DFT results

Q: What does DFT-PBEsol give for tetragonal BeF$_{2}$ (beryllium fluoride) (space group I$\bar{4}$2d)?
A: The computed band-gap energy is 8.35 eV.

Q: What does DFT-HSE06 give for orthorhombic Al1 In3 P1 Sb3 (space group Amm2) (in the unit cell of In$_{3}$AlAsSb$_{3}$)?
A: The computed band-gap energy is 0.32 eV.

Q: What does rev-vdW-DF2 give for Ti5WGa2 (space group I4/mmm)?
A: The computed band-gap energy is 0.00 eV.

Q: What does TPSS give for rhombohedral HfV$_{2}$C$_{2}$ (hafnium vanadium carbide) (space group R$\bar{3}$m)?
A: The computed band-gap energy is 0.00 eV.

Task: estimate the DFT-HSE06 result for tetragonal BaLa$_{2}$Cu intermetallic (space group P4mm).
Answer: computed band-gap energy 0.00 eV

Task: estimate the DFT-r2SCAN result for monoclinic Sr$_{2}$AuBiO$_{6}$ (strontium gold bismuth oxide) (space group C2/m) (+1.6% biaxial (010) strain at constant perpendicular cell length).
Answer: computed band-gap energy 1.75 eV

Q: What does DFT-HSE06 give for Cs2KRbAu2P2 (space group Pm) (at 2 GPa)?
A: The computed band-gap energy is 1.33 eV.

Q: What does DFT-HSE06 give for tetragonal Br2 Cl4 Rb2 Sn1 (space group I4/mmm)?
A: The computed band-gap energy is 3.18 eV.

Task: estimate the HSE12s+SOC result for rhombohedral BaAu$_{2}$Ni intermetallic (space group R$\bar{3}$m).
Answer: computed band-gap energy 0.00 eV

Q: What does HISS give for orthorhombic CoGaAl$_{2}$ intermetallic (space group Cmcm)?
A: The computed band-gap energy is 0.00 eV.

Q: What does BEEF-vdW give for Ir4Ni (space group R-3m)?
A: The computed band-gap energy is 0.00 eV.

Task: estimate the DFT-PBEsol result for LaTiRh2Zn (space group I-4m2).
Answer: computed band-gap energy 0.00 eV

Q: What does DFT-HSE06 give for hexagonal PdAgC$_{2}$ (palladium silver carbide) (space group P6$_{3}$/mmc) (in the unit cell of PdAgO$_{2}$)?
A: The computed band-gap energy is 0.00 eV.

Q: What does HISS give for triclinic Cl4 Pd1 Pt1 S4 (space group P$\bar{1}$)?
A: The computed band-gap energy is 0.57 eV.

Task: estimate the r2SCAN+D3(BJ) result for rhombohedral C1 Cd1 N2 (space group R$\bar{3}$m) (shear strain of +1.2% between the [11$\bar{2}$0] and [1$\bar{1}$00] directions).
Answer: computed band-gap energy 2.81 eV

When GeS2 (amorphous) is measured, the optical gap is 3.2 eV (298 K, approximate).
Task: estimate the DD-RSH-CAM result for tetragonal GeS2 (space group I-42d).
Answer: computed band-gap energy 4.05 eV

Q: What does revM06 give for Fr2NbSeBr5 (space group I4mm)?
A: The computed band-gap energy is 4.11 eV.

Task: estimate the DFT-PBEsol result for CuPt4 (space group I4/m) (+1.6% biaxial strain in the (001) plane, other dimensions held).
Answer: computed band-gap energy 0.00 eV

Q: What does TASK give for wurtzite MgS (space group P63mc) (started as wurtzite)?
A: The computed band-gap energy is 6.00 eV.

Q: What does SG4 give for hexagonal V$_{2}$ZnN (vanadium zinc nitride) (space group P6$_{3}$/mmc) (in the unit cell of Ti$_{2}$ZnN)?
A: The computed band-gap energy is 0.00 eV.

Q: What does DFT-HSE06 give for Bi₂CeLi₃ (space group P3̄m1)?
A: The computed band-gap energy is 0.28 eV.

Q: What does DFT-HSE06 give for trigonal Mg1 S3 Te1 Zn3 (space group P3m1) (in the unit cell of CdZn$_{3}$S$_{3}$Te)?
A: The computed band-gap energy is 0.97 eV.

Task: estimate the DFT-HSE06 result for orthorhombic ordered Ta$_{0.25}$Nb$_{0.75}$Mo (space group Pmmm).
Answer: computed band-gap energy 0.00 eV

Q: What does HISS give for tetragonal Y$_{3}$PdZn$_{2}$ intermetallic (space group P4/mmm)?
A: The computed band-gap energy is 0.00 eV.